## Ge2ZrTiO6 in #107
WC results
CBM effective mass: 0.41 mₑ

## wurtzite carborundum
PBE results
remark: doubtful: it includes the strain energy of another functional's geometry
total-energy difference E − E_P3m1: 2.78 meV/atom